First-principles data

Compound & Space group & Theory & Formation energy [eV per atom] & experiment \\
\hline
SrIn2P2 & #194 & HSE06 & -0.7 & - \\
Ba2SnTe3 & C2/c & r²SCAN+rVV10 & -1.5 & - \\
Pd6Ag3Ge & #11 & r2SCAN & -0.2 & - \\
Bi4O5I2 & #14 & r²SCAN+rVV10 & -1.2 & - \\
Nd2Mn3Cu9As7 & #174 & r2SCAN & -0.5 & - \\
Pb2Cd3O7 & #36 & r²SCANh & -1.1 & - \\
6H hexagonal perovskite Ba3Cr2MoO9 & - & r2SCAN & -2.8 & - \\
beta-hafnium molybdate & - & r2SCAN & -2.5 & - \\
B20 iron germanide & #198 & PBEsol & -0.2 & - \\
inverse perovskite Sm3InN & - & r2SCAN & -1.1 & - \\
ZnInGaTe4 & #82 & HSE06 & -0.5 & - \\
Cr8O21 & #2 & r²SCAN+U & -1.7 & formation enthalpy = -4677.7 kJ/mol (298 K) \\
MnFeSiO4 & #62 & r²SCAN+U & -2.4 & - \\
SnS2O6F2 & #14 & r²SCAN+rVV10 & -1.6 & - \\
AgMg2GaSe4 & #31 & r²SCAN+rVV10 & -1.0 & - \\
Mg2SnSiAs4 & #82 & r2SCAN & -0.4 & - \\